When rhombohedral bismuth ferrite (+2.4% equibiaxial strain in (0001)) is calculated with DFT (PBEsol) (remark: doubtful), the hole mass (harmonic mean over directions) is 3.709 m_e and the energy relative to the unstrained cell is 12.43 meV/atom.

We ran DFT (PBE) on hexagonal ordered Ba$_{0.5}$Ca$_{0.5}$ZnGe (space group No. 187) and found that its formation energy is -0.5 eV/atom.

We ran PET-OMAD-S (machine-learned potential) on rhombohedral VMo$_{2}$TaC$_{4}$ (space group No. 160) (-3% equibiaxial strain in (10$\bar{1}$0)) and found that its energy relative to the unstrained cell is 30.74 meV/atom and its mean in-plane stress, positive in tension is -16.78 GPa.

We ran DFT (PBEsol) on hexagonal FeWN$_{2}$ (space group No. 187) and found that its magnetic moment is 0.0 μB/atom.

We ran DFT (PBE) on rhombohedral ordered Ta$_{0.625}$Nb$_{0.375}$C (space group No. 160) (uniaxial strain ∥ [0001]: +0.75%) and found that its density of states within about 0.4 eV of the Fermi level is 0.344 states/eV per atom, its energy relative to the unstrained cell is 0.856 meV/atom and its uniaxial stress, positive in tension is 3.278 GPa.

When monoclinic Ga$_{4}$N$_{3}$F$_{3}$ (space group No. 5) is calculated with DFT-LDA, the hole mass (harmonic mean over directions) is 1.132 m_e.

When tetragonal ordered Hf$_{0.4}$Zr$_{0.6}$O$_{2}$ (space group No. 139) (+1.5% equibiaxial strain in (001)) is calculated with DFT (PBE), the calculated band gap is 3.1 eV.

When Ga3V3As8 (space group P-6) is calculated with DFT-LDA (remark: doubtful), the volume is 22 Å³/atom.